crystal	space group	system	theory	remark	result
α-GeTe	R3m	interstitial Li, in the growth that favours it most, with chemical potentials relative to the elements of -1.77 eV for Li	r2SCAN+rVV10 with HSE06 band edges + a hydrogenic model with r2SCAN's band mass	a lower state may be missing; not checked against measurements	formation energy with Fermi level at valence band top (charge 0) 1.67 eV
the reaction SiHI* → SiI* + H* on Ru/Si-terminated CsCl-type RuSi(110)	-	-	harmonic transition-state theory on r2SCAN+rVV10//rev-vdW-DF2	the same calculation in rev-vdW-DF2 missed its lab check on barriers	log10 of the forward rate constant in s⁻¹ (200 °C) 10.3; log10 of the forward rate constant in s⁻¹ (300 °C) 10.9; log10 of the forward rate constant in s⁻¹ (400 °C) 11.2; log10 of the backward rate constant in s⁻¹ (300 °C, per site at unit coverages) 10.1
α-cristobalite SiO2(101) with 4.9 Q³ silanols per nm²	-	ordered monolayer of the aminosilane C11H19NSi (O-H* + R-SiMe2(NMe2) → O-SiMe2R* + HNMe2, R = benzyl), coverage 2.45 molecules nm⁻², 2 per surface cell	BEEF-vdW on rev-vdW-DF2 geometries	this kind of calculation missed its lab check; such changes were mostly too negative	change in work function on coating (the step in the vacuum level, with no band bending) -0.64 eV
a-In–Ga–Zn–O with cation ratio In:Ga:Zn = 1:4:1	-	Ga atom (with a share of the trapped electrons; neighbours O at 1.90, 1.90 and 1.91 Å; nearest metal Ga at 2.46 Å; 1.57 Å from the defect) at an O vacancy (charge 0; the missing O was bonded to 1 In and 2 Ga; nearest metals Ga at 1.3 Å, Ga at 1.6 Å, In at 2.2 Å, In at 3.4 Å and Ga at 3.4 Å)	r2SCAN	not checked against measurements; a learned potential made the glass; with the core hole its sign may differ	initial-state Ga 1s binding-energy shift (relative to its element's mean in the defect-free film) 0.16 eV; initial-state Ga 1s binding-energy shift (relative to the same atom without the defect) -0.02 eV
dissociation of adsorbed CH3CH(CH3)NC(CH3)N into adsorbed CH3C(CH3)NC(CH3)N and H on the Al/Ni-terminated NiAl(110) surface	-	-	harmonic transition-state theory on optB88-vdW//rev-vdW-DF2	the same calculation in rev-vdW-DF2 missed its lab check on barriers	log10 of the forward rate constant in s⁻¹ (200 °C) 2.3; log10 of the forward rate constant in s⁻¹ (300 °C) 4.1; log10 of the forward rate constant in s⁻¹ (400 °C) 5.3; log10 of the backward rate constant in s⁻¹ (300 °C, per site at unit coverages) 9.7
NaCl-type MgO with 2 Be substituted for Mg per 16 formula units	-	one quasi-random atomic arrangement, (111) film strained +2% along both in-plane directions, symmetry P1, pseudo-cubic axes a, b, c from shortest to longest	r2SCAN+rVV10	not checked against measurements; includes local shifts around the defects	mean polar displacement of Mg along a 0.028 Å; mean polar displacement of Mg along b 0.029 Å; mean polar displacement of Mg along c 0.016 Å; ionic polarization from formal charges 21.0 μC/cm²
Ru	P63/mmc, hexagonal	freestanding 1.88 nm (10-10) film, film of 16 atomic layers, two Ru-terminated surfaces cut 0.78 Å above the underlying layer, conduction along [1-210] at 300 K, site-projected using atomic spheres	r2SCAN	magnetic here, unlike the bulk, perhaps spuriously; functionals differ widely on its moments	share of the ballistic conductance (layer 1 from the top) 8.1 %; share of the ballistic conductance (layer 2 from the top) 7.5 %; share of the ballistic conductance (layer 3 from the top) 6.5 %; share of the ballistic conductance (layer 4 from the top) 5.4 %; share of the ballistic conductance (layer 5 from the top) 5.7 %; share of the ballistic conductance (layer 6 from the top) 6.1 %
isolated neutral C–Sn diatomic system	-	lowest electronic state obtained, classical binary collision, repulsive part of the potential only, energy in the centre-of-mass frame	scalar-relativistic MP2	not checked against measurements	momentum-transfer cross section (at 100 eV) 2.70 Å²; momentum-transfer cross section (at 300 eV) 1.56 Å²; momentum-transfer cross section (at 1000 eV) 0.759 Å²; momentum-transfer cross section (at 3000 eV) 0.330 Å²
vitreous La2Si2O7	-	reaction La-O + HF → La-F + H-O of one molecule with one La-O bond, at one representative 2.51 Å La–O bond, attacked La coordinated by 7 O, leaving O by 1 Si and 2 La at 97° and 136° to that bond	r2SCAN+rVV10	this method missed its lab check on reaction energies; a learned potential made the glass; other bonds change too; the search is unsure in glasses with a metal; the molecule falls apart with no barrier	reaction energy (from the free gas and the empty glass, negative if favourable) -0.87 eV
P42/nmc tetragonal ZrO2, Sc on 6.25% of cation sites, compensating O vacancies on 1.56% of O sites	-	coherent with the (111) plane of the polar phase at 0% biaxial strain, in its own most stable orientation, one SQS supercell (Zr30Sc2O63)	r2SCAN+rVV10	not checked against measurements	mean optical permittivity 5.06
Si36F8O68 model of FSG (SiOF) containing 7 atom % F	-	reaction Si-F + HBr → Si-Br + HF of one molecule with one Si-F bond, at one typical bond of length 1.58 Å, where the Si under attack is bound to F at 1.58 Å and three O at 1.60, 1.60 and 1.63 Å, and the departing F to 1 Si	r2SCAN on r2SCAN+rVV10 geometries	the same calculation in r2SCAN+rVV10 missed its lab check on reaction energies; the glass is a bond-switching model	reaction energy (from the free gas and the empty glass, with the by-product removed to the gas, negative if favourable) 0.93 eV
gaseous OsBr4⁺	-	doublet, cation of: osmium tetrabromide	ωB97M-V//ωB97X-D3(BJ)	-	electronic energy of the quartet relative to the doublet 0.21 eV
clean W(110)	-	C atom (in C6H5CoO; bonded to O and Co, and to 3 W of the surface) of reacted CoCp(CO)2 (split into C6H5CoO (on W) and CO (on W)), adsorbate coverage of 0.88 per nm²	RPBE ΔSCF on r2SCAN+rVV10 geometries	its lab check passed, but had no case like this; other products may be lower	core-level C 1s binding energy (from the Fermi level, calibrated to one measured line) 284.38 eV
a-In–Ga–Zn–O with cation ratio In:Ga:Zn = 5:1:3	-	O atom (neighbours In at 2.13 Å (which has 5 O), Zn at 2.14 Å (5 O), In at 2.19 Å (6 O), In at 2.41 Å (6 O); 3.87 Å from the defect) at interstitial H (charge -1; as H on metal; nearest metals In at 2.0 Å, In at 2.1 Å, In at 2.3 Å, Zn at 2.8 Å and Ga at 3.4 Å)	r2SCAN ΔSCF	not checked against measurements; a learned potential made the glass; usually not the lowest form at this charge; without the cell's charged background, about 0.2 eV higher per unit of positive charge	core-level O 1s binding-energy shift (relative to its element's mean in the defect-free film) -0.62 eV
gas-phase ion-pair formation e⁻ + P(OMe)2 → P(OMe)⁺ + OCH3⁻ + e⁻	-	-	CCSD(T)//ωB97X-D3(BJ)	not checked against measurements	thermochemical threshold energy at 0 K 9.98 eV
amorphous In-Ga-Zn oxide (In:Ga:Zn = 2:2:1)	-	Zn atom (bonded to 4 O at 1.92 to 1.99 Å), defect-free, quenched sample 4	r2SCAN with semicore states	such values missed their lab check; a learned potential made the glass	quadrupole coupling C_Q of ⁶⁷Zn 19.1 MHz